Q: What does AM05 give for Ni3 Zn2 Zr1 (space group P-3m1)?
A: The density of states within about 0.4 eV of the Fermi level is 0.645 states/eV per atom.

Q: What does r2SCAN give for a neutral O vacancy (site 2 of 4) in Eu1 O4 P1 (space group P21/c) (24-atom simulation cell)?
A: The density of states within about 0.4 eV of the Fermi level is 0.300 states/eV per atom, the spin polarisation near the Fermi level is 100 %, the net spin moment of the cell is 26 μB and the largest spin moment on one atom is 6.275 μB.

Task: estimate the LDA result for a neutral Cu-on-Al antisite in Y3Cu2Al (space group P4/mmm) (24-atom cell).
Answer: density of states within about 0.4 eV of the Fermi level 0.804 states/eV per atom

Task: estimate the vdW-DF2 result for Co incorporated on the Cu sublattice (next to 6 Cu, 3 Ni and 3 Pt) in Cu4 Ni2 Pt1 (space group R3m) (Co doping level: 6.25%).
Answer: density of states within about 0.4 eV of the Fermi level 0.843 states/eV per atom, spin polarisation near the Fermi level -19.57 %, net spin moment of the cell 2.77 μB and largest spin moment on one atom 1.543 μB

Q: What does HSE12s give for Ag1 Al3 Ti2 (space group P3m1)?
A: The density of states within about 0.4 eV of the Fermi level is 0.479 states/eV per atom.

Q: What does r2SCAN+rVV10 give for A15 V3Al?
A: The density of states within about 0.4 eV of the Fermi level is 1.215 states/eV per atom, the spin polarisation near the Fermi level is -13.30 % and the largest spin moment on one atom is 0.446 μB.

Task: estimate the SCAN result for Bi1 Ni2 P2 Sb1 (space group P21).
Answer: density of states within about 0.4 eV of the Fermi level 0.360 states/eV per atom

Q: What does PBEsol give for a neutral In-on-Sc antisite in Cu1 In1 Sc1 (space group P31m) (27-atom simulation cell)?
A: The density of states within about 0.4 eV of the Fermi level is 0.458 states/eV per atom.

Task: estimate the HISS result for Ca6 Cu2 N4 O1 S1 (space group I4/mmm).
Answer: density of states within about 0.4 eV of the Fermi level 0.381 states/eV per atom

Q: What does PBEsol give for Li incorporated on the Ni sublattice (site 2 of 2) in Al4 Co1 Ni3 (space group Pmmm) (substitution level 1/12)?
A: The density of states within about 0.4 eV of the Fermi level is 0.472 states/eV per atom, the spin polarisation near the Fermi level is 0.81 %, the net spin moment of the cell is 0.668 μB and the largest spin moment on one atom is 0.180 μB.

Task: estimate the HSE06 result for Mn incorporated on the Ta sublattice in MAX-phase Ta2GaC (substitution level 1/16).
Answer: density of states within about 0.4 eV of the Fermi level 0.273 states/eV per atom, spin polarisation near the Fermi level -0.86 %, net spin moment of the cell 4.042 μB and largest spin moment on one atom 3.874 μB

Task: estimate the PBEsol result for TiNb3Mo2Al4 (space group P1).
Answer: density of states within about 0.4 eV of the Fermi level 0.709 states/eV per atom and energy of mixing from Ti2MoAl2 and Nb2MoAl2 in the C2/m structure 1.184 meV/atom